- Cd3MnO4 (#221), element: O: r2SCAN+U, harmonic lowest q = 0 optical phonon wavenumber at the r2SCAN+U level (negative for an unstable mode) 100 cm⁻¹, highest Γ-point phonon frequency without LO-TO splitting (r2SCAN+U) 416 cm⁻¹, r2SCAN+U frequency of the lowest cell-doubling zone-boundary phonon (imaginary modes listed as negative) 16 cm⁻¹, lowest phonon frequency ω_min in r2SCAN+U (negative if imaginary, otherwise set to 0) 0 cm⁻¹, maximum phonon frequency (r2SCAN+U) 482 cm⁻¹, ⟨ω_ph⟩ (r2SCAN+U) 229 cm⁻¹